We ran r²SCAN on Mn4SiSe2 [I4/mmm] and found that its magnetic moment per atom is 0.00 μ_B/atom.
When Mg2ScRuO6 [R3] is calculated with r²SCAN, the magnetic moment per atom is 0.00 μ_B/atom.
When the lithium manganese oxide LiMn3O4 [Immm] is calculated with r²SCAN, the magnetic moment per atom is 0.00 μ_B/atom.
We ran r²SCAN on intermetallic Ni2BeAl [P4/mmm] (remark: the magnetic order is undecided) and found that its magnetic moment per atom is 0.06 μ_B/atom.
When K2NaSb [F-43m] is calculated with HSEsol, the magnetic moment per atom is 0.00 μ_B/atom.
We ran r²SCAN on the barium manganese arsenide Ba2Mn3As4 [Amm2] and found that its magnetic moment per atom is 0.00 μ_B/atom.
When the holmium palladium silicide HoPd2Si2 [I4/mmm] is calculated with r²SCAN (remark: 4f moments left out), the magnetic moment per atom is 0.00 μ_B/atom.
We ran r2SCAN+rVV10 on CdP2 [I4122] and found that its magnetic moment per atom is 0.00 μ_B/atom.